Within HSE06@PBE, AlAsB2P2 (Imm2) (under uniaxial strain of -2% in the [010] direction) (remark: doubtful: the step to a band edge, which was taken from another method's bands, may not hold here) is found to have a computed smallest direct gap of 1.164 eV.

Within rev-vdW-DF2, CsGaS2-mC16 (C2/c) (under uniaxial strain of -0.5% in the [010] direction) is found to have a computed smallest direct gap of 2.839 eV.

cubic Cl3CsPb (+1.6% equibiaxial strain in (001), other strain components zero) was studied in DFT (LDA), where its computed smallest direct gap equals 2.012 eV.

Within optB88-vdW, BiCs2F6Rb (Fm-3m) (+0.8% isotropic strain within the (001) plane) is found to have a computed smallest direct gap of 4.936 eV.

Within HSE06@PBE, sphalerite (SZn) is found to have a computed smallest direct gap of 3.141 eV. Experiment gives it a band gap of 3.6 eV (sphalerite).

ScAlN2 (P4/mmm) (-1% biaxial strain in the (001) plane) was studied in r²SCAN0, where its computed smallest direct gap equals 2.870 eV.

Within DFT (r2SCAN), Al2InN4Y (P4/mmm) is found to have a computed smallest direct gap of 1.528 eV.

Within TPSS, KS2Y (R-3m) is found to have a computed smallest direct gap of 3.176 eV.

HfPtSi (F-43m) (on the lattice of TiPtSi) was studied in GW (G0W0 from PBEsol), where its computed smallest direct gap equals 2.833 eV.

LaLuO3 (P3m1) was studied in GW (G0W0 from PBE) (remark: doubtful), where its computed smallest direct gap equals 5.343 eV. Experiment gives LaLuO3 (perovskite, Pnma) an optical gap of 5.6 eV.

Within DFT-PBEsol, NaAgCl2 (P3m1) is found to have a computed smallest direct gap of 1.829 eV.

Ge2Sc2Te5 (P-3m1) (+1% isotropic strain within the (0001) plane) was studied in rev-vdW-DF2, where its computed smallest direct gap equals 0.745 eV.